DFT results

With DFT-r2SCAN, we obtain for tetragonal Ga8PtSc2 (P4/mmm, #123) a nearest-neighbour bond length d(Pt–Ga) of 2.54 Å, a distance between nearest gallium atoms of 2.82 Å and a nearest-neighbour bond length d(Sc–Ga) of 2.86 Å.
Calculations on cubic Cd3AgRb4F12 (Im-3m, #229) with DFT-r2SCAN yield a nearest-neighbour bond length d(Ag–F) of 2.20 Å, a nearest-neighbour bond length d(Cd–F) of 2.21 Å and a nearest-neighbour bond length d(Rb–F) of 3.12 Å.
Calculations on hexagonal Bi4Rh6Ca (P-6m2, #187) with DFT-r2SCAN yield a nearest-neighbour bond length d(Rh–Bi) of 2.65 Å and a nearest-neighbour bond length d(Ca–Bi) of 3.26 Å.
With DFT-r2SCAN, we obtain for orthorhombic Rh2Hf (Cmmm, #65) a nearest-neighbour bond length d(Hf–Rh) of 2.67 Å.
Calculations on BaRhO3 (P63/mmc) with DFT-r2SCAN yield a nearest-neighbour bond length d(Rh–O) of 2.00 Å and a nearest-neighbour bond length d(Ba–O) of 2.88 Å.
Calculations on orthorhombic ScCuCaTe3 (Cmcm, #63) with r2SCAN+rVV10 yield a nearest-neighbour bond length d(Cu–Te) of 2.59 Å, a nearest-neighbour bond length d(Sc–Te) of 2.93 Å and a nearest-neighbour bond length d(Ca–Te) of 3.22 Å.
Calculations on triclinic PtS4F (P-1, #2) with r2SCAN+rVV10 yield a nearest-neighbour bond length d(S–F) of 1.66 Å, a distance between nearest sulfur atoms of 1.93 Å and a nearest-neighbour bond length d(Pt–S) of 2.30 Å.
With DFT-r2SCAN, we obtain for trigonal Cr2NaRb3O8 (P-3m1, #164) a nearest-neighbour bond length d(Cr–O) of 1.62 Å, a nearest-neighbour bond length d(Na–O) of 2.41 Å and a nearest-neighbour bond length d(Rb–O) of 2.77 Å.
Calculations on Ag3ZnF7 (Cm) with DFT-r2SCAN yield a nearest-neighbour bond length d(Zn–F) of 1.99 Å and a nearest-neighbour bond length d(Ag–F) of 2.08 Å.
Calculations on rhombohedral WV3Te7Se (R3m, #160) with r2SCAN+rVV10 yield a nearest-neighbour bond length d(V–Se) of 2.51 Å, a nearest-neighbour bond length d(V–Te) of 2.70 Å and a nearest-neighbour bond length d(W–Te) of 2.73 Å.
With r2SCAN+rVV10, we obtain for GdAtCl2 (C2/m) a nearest-neighbour bond length d(Gd–Cl) of 2.67 Å and a nearest-neighbour bond length d(Gd–At) of 3.14 Å.
With r2SCAN+rVV10, we obtain for monoclinic Ba2Tl2S3 (C2/m, #12) a nearest-neighbour bond length d(Tl–S) of 2.85 Å and a nearest-neighbour bond length d(Ba–S) of 3.09 Å.
Calculations on V2Fe3Si (P63/mmc) with DFT-r2SCAN yield a distance between nearest iron atoms of 2.27 Å, a nearest-neighbour bond length d(Fe–Si) of 2.37 Å and a nearest-neighbour bond length d(V–Fe) of 2.73 Å.
Calculations on Cu5NiS4 (Pmmn) with DFT-r2SCAN yield a nearest-neighbour bond length d(Ni–S) of 2.26 Å and a nearest-neighbour bond length d(Cu–S) of 2.27 Å.
With DFT-r2SCAN, we obtain for tetragonal GaInHfSc (P4mm, #99) a nearest-neighbour bond length d(Hf–Ga) of 2.91 Å, a nearest-neighbour bond length d(Sc–Ga) of 2.91 Å and a distance between nearest indium atoms of 3.07 Å.
With DFT-r2SCAN, we obtain for orthorhombic VIrNiS4 (Imma, #74) a nearest-neighbour bond length d(Ni–S) of 2.21 Å, a nearest-neighbour bond length d(Ir–S) of 2.38 Å and a nearest-neighbour bond length d(V–S) of 2.39 Å.